Calculated properties

Calculations on La-doped ferroelectric HfO2 (Pca21, 12.5% cation substitution, 3.12% of O sites vacant for charge compensation) with dopants filling adjacent (001) cation planes one after another (variable-cell relaxation to zero stress, Hf28La4O62 supercell) with HSE06 (remark: not checked against measurements; the polar phase is strongly distorted) yield a computed band gap (counting any defect levels) of 5.4 eV.

With r2SCAN, we obtain for an O atom (bonded to 2 In and 1 Ga; 3.50 Å from the defect) at interstitial H (charge +1; as a hydroxyl; nearest metals Ga at 2.6 Å, Ga at 2.6 Å, In at 2.7 Å, Zn at 2.8 Å and Ga at 2.8 Å) in amorphous In-Ga-Zn-O (In:Ga:Zn = 2:3:1) (remark: such values missed their lab check; a learned potential made the glass; includes a lasting rearrangement of the glass) a ¹⁷O NMR quadrupolar coupling parameter C_Q of 5.74 MHz and a quadrupolar asymmetry parameter η_Q of 0.27.

With r²SCAN+rVV10 on rescaled PBEsol geometries, we obtain for atomic Cl_ads on the (110) face of nickel monoaluminide (space group Pm-3m, cubic) (unreconstructed vicinal (5 4 -1) surface, steps along [1-11], terrace width 10.5 Å, one Cl atom per 9.9 Å of step length) (remark: this method missed its lab check) an energetic preference for the best step site over the best terrace site (positive for accumulation at steps) of 0.68 eV, a shift in step-edge energy per unit length for terrace-to-step transfer of chlorine of -69 meV/Å, a dilute-limit Boltzmann estimate of log10(best step site occupancy/best terrace site occupancy) at 25 °C of 11.5, a dilute-limit Boltzmann estimate of log10(best step site occupancy/best terrace site occupancy) at 200 °C of 7.3 and a dilute-limit Boltzmann estimate of log10(best step site occupancy/best terrace site occupancy) at 400 °C of 5.1.

Calculations on an O atom (bonded to 3 Hf at 2.03 to 2.29 Å; 3.3 Å from the defect's centre; 4.4 Å into the amorphous HfO2 from the electrode's outer plane) at interstitial O (1.8 Å into the amorphous HfO2 from the electrode's outer plane) in a stack of a-HfO2 between two Ti3AlC(001) contacts with LAK ΔSCF on r²SCAN geometries (remark: atoms' shifts narrowly missed their lab check; one small model of the interface; the stack's own moments are left out) yield an O 1s core-level shift (CLS) referenced to the same atom in the defect-free cell of 0.37 eV.